Simulation summary

| compound | symmetry | case | observed | method | theoretical largest spacing between adjacent energy levels near the Fermi level [eV] | theoretical ε(lowest unoccupied) − ε(highest occupied) [eV] | net spin magnetic moment per cell [Bohr magnetons] | maximum spin magnetic moment on a single atom [Bohr magnetons] |
|---|---|---|---|---|---|---|---|---|
| hafnium dioxide | #29 | scandium substituting for hafnium, substituted fraction x = 1/8 | undoped HfO2 (monoclinic, P21/c): band gap 5.7 eV | DD-r2SCANH | 4.705 | 1.820 | 1 | 0.736 |